Simulation summary

| compound | space group | system | functional | volume per atom [Å3/atom] |
|---|---|---|---|---|
| ordered Sn0.375Si0.125Ge0.5 | #8 | (001) in-plane biaxial strain of -1% | MACE-MPA-0 (machine-learned potential) | 27 |
| Ba3ZrSn2O9 | Cmmm | - | MACE-MPA-0 (machine-learned potential) | 15 |